First-principles data

According to r2SCAN, an O atom (bonded to 2 In, 1 Ga and 1 Zn; 3.38 Å from the defect) at an O vacancy holding one H (charge +1; as H on metal; the missing O was bonded to 1 In, 1 Ga and 2 Zn; nearest metals Zn at 2.1 Å, Ga at 2.1 Å, In at 2.1 Å, Zn at 2.3 Å and Zn at 3.3 Å) in amorphous InGaZnO4 (remark: not checked against measurements; a learned potential made the glass; without the cell's charged background, about 0.2 eV higher per unit of positive charge; with the core hole its sign may differ) has an O 1s binding energy shift in the initial-state approximation, relative to the O mean in the pristine film of 0.25 eV and an initial-state ΔBE(O 1s) vs. the same atom without the defect of -0.01 eV.

At the RPBE ΔSCF on r2SCAN+rVV10 geometries level, an Al atom (bonded to O and 2 C, and to O of the surface) of intact adsorbed AlMe2(OiPr) on Ru(0001), with a quarter layer of O in hcp hollows (2×2) (coverage 0.99 per nm²) (remark: not checked against measurements) shows a core-level Al 2p3/2 binding-energy shift (relative to Al bonded to O and 2 C in gaseous AlMe2(OiPr), after adding the adsorbate-free surface's work function) of -1.65 eV.

At the r2SCAN+rVV10 level, an unsupported 6-cation-layer HfO2 (001) slab cleaved from the monoclinic P21/c phase (after adsorption of 2 HCl per 26 Å² on each of the two surfaces) (remark: not checked against measurements) shows a mean d(cation–Cl) for 1-coordinate Cl at the surface of 2.53 angstrom, a mean q_Bader of surface Cl bound to 1 cation of -0.68 e, a mean d(M–Cl_2c) at the surface of 2.61 angstrom, an average Bader charge on surface Cl atoms bonded to 2 cations of -0.66 e, a mean d(M–O_3c) at the surface of 2.06 angstrom and an average Bader charge on surface O atoms bonded to 3 cations of -1.28 e.

According to HSE06-D3//r2SCAN+rVV10, HexSH adsorbed on α-cristobalite SiO2(101) with 2.4 OSiMe3 and 2.4 OH per nm² (adsorbed without dissociation, 0.61/nm²) (remark: not checked against measurements; one of several forms of this termination) has an E_ads (negative for stable adsorption) of -0.68 eV.

According to HSE06 ΔSCF on r2SCAN+rVV10 geometries, an O atom (in C2F3O2; bonded to C, and to Al of the surface) of the adsorbed product of the step OH* + CF3COOH → O2CCF3* + H2O on hydroxylated α-Al2O3(0001), with 15.3 bridging OH per nm² (coverage 0.73 per nm²) (remark: not checked against measurements; the product may have lower forms) has an O 1s binding energy shift relative to O bonded to C in gas-phase CF3COOH of -2.81 eV.

At the r2SCAN-D4/SMD//B3LYP-D4 level, the Si-H oxidation step for SiGe in aqueous PAA (peracetic acid) modeled with the SiH(GeH3)F-H cluster (1 M etchant, +3 explicit H2O, multi-step oxidation) (remark: this method missed its lab check) shows a Gibbs free energy of association of the separated reactants into the reactant complex at 25 °C of 23.9 kJ mol⁻¹, a Gibbs free energy of the first transition state (Si-O bond formation and H transfer) relative to the separated reactants at 25 °C of 29.0 kJ mol⁻¹, a ΔG(separated reactants → intermediate adduct) at 25 °C of 29.5 kJ mol⁻¹, a ΔG‡ of TS2 for H transfer with O–H formation, Si–H cleavage and O–O cleavage at 25 °C, measured from the separated reactants of 43.0 kJ mol⁻¹ and a product-complex free energy at 25 °C, referenced to the free reactants of -420.7 kJ mol⁻¹.

At the PBEsol on HSE06 geometries level, a substitutional Mg dopant in diamond cubic elemental silicon (spin-3/2 center with charge +1 and near-Td symmetry) (remark: a mean over unlike nuclei or directions) shows a total spin-up minus spin-down population of the Mg atoms of 0.24 electrons and a total spin-up minus spin-down population of the Si atoms of 2.76 electrons.

At the PBEsol ΔSCF on r2SCAN+rVV10 geometries level, a C atom (in CO; bonded to O, and to 3 Mo of the surface) of the adsorbed product of the step Ru(dmbd)(CO)3 → Ru(dmbd)(CO)2* + CO* (dmbd = 2,3-dimethylbutadiene) on pristine Mo(110) (areal coverage of 0.89 per square nanometer) (remark: its lab check passed, but had no case like this; the product may have lower forms) shows a binding energy of the C 1s photoemission line (zero at the Fermi level, calibrated using one measured line) of 284.72 eV.

According to scalar-relativistic Hartree-Fock, an isolated system of one neutral silver atom and one neutral osmium atom (lowest-energy electronic solution found, vs. two non-interacting atoms) (remark: not checked against measurements) has a pair potential V(r) at r = 0.4 Å of 7983.3 eV, a pair potential V(r) at r = 0.45 Å of 5519.0 eV, a pair potential V(r) at r = 0.5 Å of 3921.7 eV, a pair potential V(r) at r = 0.6 Å of 2135.6 eV, a pair potential V(r) at r = 0.7 Å of 1225.4 eV and a pair potential V(r) at r = 0.8 Å of 714.7 eV.

According to HISS + transition-state theory with a kT/h prefactor, an O vacancy near the interface of SiO2 on relaxed Si0.25Ge0.75(001) (0.1 Å into the Si0.25Ge0.75 from interface 1, total charge 0, reaction: Si-Si + H2 → Si-H + H-Si) (remark: one path at one site in one model; the reactants have a lower arrangement; not checked against measurements) has a log10(k_forward [s⁻¹]), ZPE included, at 125 °C of -7.8 and a log10(k_forward [s⁻¹]), ZPE included, at 400 °C of 0.9.

At the r2SCAN ΔSCF on r2SCAN+rVV10 geometries level, a surface Si atom (bonded to 2 Si and 4 Ti, and to W of the adsorbate; 0.2 Å below the adsorbate-free surface's top heavy atom; one of 2 alike) beside intact adsorbed WF6 on bare C54-TiSi2(001) (coverage 0.64 per nm²) (remark: its lab check passed, but had no case like this; the thin slab distorts; the surface is metastable, as it has a lower form; at best metastable, as a reacted form is lower) shows a binding energy of the Si 2p3/2 photoemission line (zero at the Fermi level, calibrated using one measured line) of 98.95 eV, an EB(Si 2p3/2) − EB(substrate Si 2p3/2) of -0.02 eV, an initial-state part of BE(Si 2p3/2) − BE(substrate Si 2p3/2) of 0.00 eV and a final-state contribution to the Si 2p3/2 core-level shift relative to the substrate peak of -0.02 eV.

According to RPBE//r2SCAN+rVV10, the reaction O-H* + Si2Cl6 → O-Si(SiCl3)Cl2* + HCl (first ligand exchange; SiCl3 = trichlorosilyl) on hydroxylated bixbyite In2O3(111) (3.4 bridging OH nm⁻²) (surface cell area 1.78 nm²) (remark: not checked against measurements) has a ΔE_ads before reaction (negative if bound) of 0.20 eV and an energy of the separated products relative to the separated reactants, at the best site found of 0.34 eV.

According to PBEsol on rescaled r2SCAN geometries, an interstitial Cl atom in cubic wolfram [Im-3m] (p(HCl) = p(H2) = 1 bar, assuming no compound formation) (remark: not checked against measurements) has a log₁₀ solubility of Cl (Cl/host atomic ratio) at 100 °C of -123.0, a log₁₀ solubility of Cl (Cl/host atomic ratio) at 400 °C of -70.4 and a log₁₀ solubility of Cl (Cl/host atomic ratio) at 800 °C of -45.9.